DFT results

compound, symmetry, system, experiment, theory, remark, result
Sm2Ge2O7 pyrochlore, -, -, -, DFT-r2SCAN, -, ΔHf -2.77 eV atom⁻¹
Au4Ti11N8, R-3m, -, -, DFT-PBEsol, -, crystallographic density Dx 8.88 g/cc; signed distance to the hull of all other phases (positive above) 33 meV atom⁻¹; electronic DOS g(EF) 0.51 per eV per atom
Fe3Ni2Al5, R-3m, -, -, DFT-r2SCAN, -, mean atomic volume 11.9 Å³/atom
CaGeO3 perovskite (111), Pnma, -, -, DFT-r2SCAN, -, surface energy per unit area 1.19 J/m^2
ZnTeO4, Pbcn, -, -, DFT-HSE06, -, theoretical min. direct gap 2.49 eV; theoretical Eg (with SOC) 2.49 eV
Ba2CBi, I-42d, -, -, r2SCAN+rVV10, -, mean atomic volume 34.2 Å³/atom
Ti3Mo2N5, P6_3/mmc, -, -, DFT-r2SCAN, -, mean atomic volume 9.7 Å³/atom
M-Nb2O5, I4/mmm, -, "Nb2O5 (monoclinic): formation enthalpy = -1897 kJ/mol, or -2.809 eV/atom (298 K)", DFT-r2SCAN, -, ΔHf -2.87 eV atom⁻¹
SnTa2O6, C2/c, -, -, DFT-r2SCAN, -, crystallographic density Dx 8.20 g/cc; signed distance to the hull of all other phases (positive above) -28 meV atom⁻¹; cohesive energy of the solid 6.77 eV atom⁻¹
MgTiCu, P4/nmm, (001) surface, -, DFT-r2SCAN, -, work function φ 3.97 eV
Hf2NiGe2PS, P4/nmm, -, -, DFT-r2SCAN, -, total magnetic moment per atom 0.00 μB per atom
Rb9Sc8O16, Pmm2, -, -, r2SCAN+rVV10, -, total magnetic moment per atom 0.00 μB per atom
AlNbO3, P-6m2, -, -, DFT-r2SCAN, -, B0 248 GPa
K2PdS, Cmcm, "neutral S vacancy, S-rich", -, DFT-r2SCAN, -, defect formation energy 4.34 eV
SmNi4Sn2, I4/mcm, -, -, DFT-r2SCAN, -, ΔHf -0.40 eV atom⁻¹
Mg18Ti6O23, Pmmm, -, -, DFT-r2SCAN, -, crystallographic density Dx 4.03 g/cc; signed distance to the hull of all other phases (positive above) 56 meV atom⁻¹; cohesive energy of the solid 5.47 eV atom⁻¹
Sr7Sn23Sb2O32, P1, -, -, DFT-HSE06, -, theoretical band gap 0.63 eV
γ-CuI, F-43m, -, "band gap = 2.9 eV (298 K, direct)", DFT-HSE06, -, theoretical min. direct gap 2.72 eV
PbTiI6, P-1, -, -, r2SCAN+rVV10, -, theoretical min. direct gap 1.06 eV
KBa2IrO6, P2_1/c, -, -, DFT-r2SCAN, -, crystallographic density Dx 6.15 g/cc; signed distance to the hull of all other phases (positive above) 12 meV atom⁻¹; cohesive energy of the solid 4.81 eV atom⁻¹
GeSeCl2, Pna2_1, -, -, DFT-HSE06, -, theoretical min. direct gap 4.12 eV; theoretical Eg (with SOC) 4.05 eV; crystallographic density Dx 2.48 g/cc; signed distance to the hull of all other phases (positive above) 7 meV atom⁻¹
CsMn2Se3, Cmcm, -, -, "r2SCAN+rVV10, with faces that a learned potential relaxed and DFT didn't", -, E_form of a 5 nm particle from MLFF-relaxed slabs not re-relaxed in DFT -0.940 eV atom⁻¹
Ba2Y9B12, P321, -, -, r2SCAN+rVV10, the magnetic order is undecided, largest local moment 0.21 μ_B; Js 0.08 T; absolute value of the spin polarization at EF 6 %
Sc2Zr7N10, C2/m, -, -, DFT-r2SCAN, -, ΔHf -1.94 eV atom⁻¹